DFT results

## gas-phase ion-pair formation e⁻ + AlCl2(hmds) → AlCl2⁻ + hmds⁺ (rearranged) + e⁻, hmds: bis(trimethylsilyl)amido
r2SCAN-D4//ωB97X-D3(BJ) results
remark: not checked against measurements
Eth (thermochemical, 0 K): 8.25 eV

## anatase TiO2 in I41/amd, N on O's site next to N on O's site, charge +1, spin 1/2, about Cs symmetry
DD-PBE0 on HSE06 geometries results
remark: this charge is never the stable one
sum of N atomic spin populations: 0.67 electrons
sum of O atomic spin populations: 0.08 electrons
sum of Ti atomic spin populations: 0.25 electrons

## molybdenum monophosphide in P6̄m2, Ga dissolved, rich limits set by the pure elements or spontaneous vacancies, ignoring other compounds
RPBE on r2SCAN geometries results
remark: not checked against measurements
equilibrium Ea for interstitial diffusion from the ground-state site, Mo-rich: 6.03 eV
equilibrium Ea for interstitial diffusion from the ground-state site, P-rich: 4.77 eV

## c-elemental silicon, defect pair of a hydrogen interstitial defect and a substitutional selenium impurity, charge 0, spin 1/2, about C3v symmetry
DD-PBE0 on HSE06 geometries results
remark: the cell is far too small for this state
sum of H atomic spin populations: 0.01 electrons
sum of Se atomic spin populations: 0.04 electrons
sum of Si atomic spin populations: 0.95 electrons